DFT results

Within DFT (PBEsol), H grain boundary diffusion along the Σ9 (221)[11̄0] symmetric tilt boundary in fcc Ir (remark: the same calculation in r2SCAN missed its lab check) is found to have a relative energy of substitutional H, referenced to the most stable H state there of 1.41 eV and an E(H_i) − E(most stable H state there) of 0.00 eV.
Within r2SCAN meta-GGA, H GB diffusion in bcc Nb (along the Σ3(112)[11̄0] STGB) (remark: this method missed its lab check) is found to have a relative energy of substitutional H, referenced to the most stable H state there of 2.24 eV and an E(H_i) − E(most stable H state there) of 0.00 eV.
H diffusion in bulk bcc W was studied in RPBE (remark: the same calculation in r2SCAN missed its lab check), where its relative energy of substitutional H, referenced to the most stable H state there equals 2.00 eV and its E(H_i) − E(most stable H state there) equals 0.00 eV.